hybrid DFT (HSE06) predicts that Ag2ZnSiO4 (Pc) (-3% biaxial strain in the (001) plane) has a wavenumber of the lowest-lying optical phonon at the Brillouin zone centre (negative if imaginary) of 46.61 cm^-1.
hybrid DFT (HSE06) gives RbF2 (I4/mmm) a wavenumber of the lowest-lying optical phonon at the Brillouin zone centre (negative if imaginary) of -46.31 cm^-1.
hybrid DFT (HSE06) predicts that La2ScZn (P4mm) (remark: doubtful: it relaxed to a cell whose proportions differ from the given one's by over 8%) has a wavenumber of the lowest-lying optical phonon at the Brillouin zone centre (negative if imaginary) of 66.86 cm^-1.
DFT-PBEsol predicts that KTaF6 (R-3m) (on the lattice of TlTaF6) has a wavenumber of the lowest-lying optical phonon at the Brillouin zone centre (negative if imaginary) of 14.90 cm^-1, an average high-frequency dielectric constant of 2.045, an isotropically averaged refractive index n(λ → ∞) of 1.430 and a signed birefringence (nε − nω) of 0.013.
DFT-PBEsol gives MgZn3Se2Te2 (P3m1) (-3.6% biaxial strain in the (0001) plane) a wavenumber of the lowest-lying optical phonon at the Brillouin zone centre (negative if imaginary) of 24.52 cm^-1.
DFT-PBEsol gives TiNb2Si2 (P4/mbm) a wavenumber of the lowest-lying optical phonon at the Brillouin zone centre (negative if imaginary) of 136.8 cm^-1, a 300 K lattice-scattering resistivity in the basal plane of 32.26 μΩ·cm, a phonon-limited resistivity along the c axis at 300 K of 20.97 μΩ·cm, an e-ph coupling constant of 0.163 and a mean free path le of conduction electrons at 300 K of 12.19 nm.
DFT-PBEsol gives chalcopyrite ZnSiAs2 (I-42d) a wavenumber of the lowest-lying optical phonon at the Brillouin zone centre (negative if imaginary) of 71.01 cm^-1.
PET-MAD-S 1.6 (machine-learned potential) predicts that W4Nb2C3Si3 (P3m1) has a wavenumber of the lowest-lying optical phonon at the Brillouin zone centre (negative if imaginary) of 54.72 cm^-1.
PET-OMAD-S (machine-learned potential) gives Li2AlO2F (P-3m1) a wavenumber of the lowest-lying optical phonon at the Brillouin zone centre (negative if imaginary) of 145.8 cm^-1, an isotropic average of the lattice thermal conductivity tensor at 300 K of 12.57 W m-1 K-1, a κ_lat ⊥ c at 300 K of 16.02 W m-1 K-1, a κL along the c axis at 300 K of 5.652 W m-1 K-1 and an orientation-averaged phonon thermal conductivity at 300 K for isotopically pure material of 12.72 W m-1 K-1.
SevenNet-l3i5 (machine-learned potential) gives SrAu2Al3 (P6/mmm) a wavenumber of the lowest-lying optical phonon at the Brillouin zone centre (negative if imaginary) of 57.51 cm^-1.
DFT (r2SCAN) predicts that Sn2Ge3S2Te3 (Cm) has a wavenumber of the lowest-lying optical phonon at the Brillouin zone centre (negative if imaginary) of 33.95 cm^-1.
DFT-PBEsol gives Li6PO5Br (F-43m) a wavenumber of the lowest-lying optical phonon at the Brillouin zone centre (negative if imaginary) of 91.71 cm^-1, an average high-frequency dielectric constant of 2.921, an isotropically averaged refractive index n(λ → ∞) of 1.709 and a signed birefringence (nε − nω) of 0.000.
MACE-MPA-0 (machine-learned potential) gives Pd2Cu (I4/mmm) (on the lattice of Au2Cu) a wavenumber of the lowest-lying optical phonon at the Brillouin zone centre (negative if imaginary) of 88.29 cm^-1.
PET-MAD-S 1.6 (machine-learned potential) predicts that stannite CZGSe (-3.6% uniaxial strain along [100]) has a wavenumber of the lowest-lying optical phonon at the Brillouin zone centre (negative if imaginary) of 61.52 cm^-1.
rVV10 gives Ca2Al2Se5 (P-3m1) (+1% biaxial strain in the (0001) plane) a wavenumber of the lowest-lying optical phonon at the Brillouin zone centre (negative if imaginary) of 38.07 cm^-1.
DFT-PBEsol gives Pb4P2IBr (P2/m) (on the lattice of Ba4P2IBr) a wavenumber of the lowest-lying optical phonon at the Brillouin zone centre (negative if imaginary) of -65.93 cm^-1.